Calculated properties

SrInP [P3m1], Tl substitutional on In, 1/9 substitution | PET-OMAD-S (machine-learned potential) | substitutional energy 0.21 eV